amorphous In-Ga-Zn oxide (In:Ga:Zn = 2:3:1), 11 O atoms (those within 4 Å of the defect) at an O vacancy holding one H (charge +1; as H on metal; the missing O was bonded to 2 In, 1 Ga and 1 Zn; nearest metals Ga at 2.1 Å, In at 2.2 Å, Zn at 2.3 Å, In at 2.9 Å and Ga at 3.5 Å) / r2SCAN meta-GGA (remark: not checked against measurements; a learned potential made the glass; without the cell's charged background, about 0.2 eV higher per unit of positive charge) / average O 1s XPS binding-energy shift (initial-state approximation, referenced to the same atoms without the defect) 0.13 eV
amorphous InGaZnO_x (In/Ga/Zn molar ratio 1/4/1), 14 O atoms (those within 4 Å of the defect) at an O vacancy (charge +2; the missing O was bonded to 2 Ga and 1 Zn; nearest metals Ga at 1.9 Å, Zn at 2.1 Å, Ga at 2.6 Å, Ga at 3.4 Å and Ga at 3.4 Å) / r2SCAN meta-GGA (remark: not checked against measurements; a learned potential made the glass; includes a lasting rearrangement of the glass; without the cell's charged background, about 0.2 eV higher per unit of positive charge) / average O 1s XPS binding-energy shift (initial-state approximation, referenced to the same atoms without the defect) 0.12 eV